formula & symmetry & functional & result \\
\hline
La$_{4}$S$_{2}$TeSeH$_{4}$ & C2/m & TPSSh & calculated band gap 2.58 eV \\
PdCoZr$_{4}$ & P4/mmm & r2SCAN+rVV10 & net magnetic moment 0.20 μB/atom \\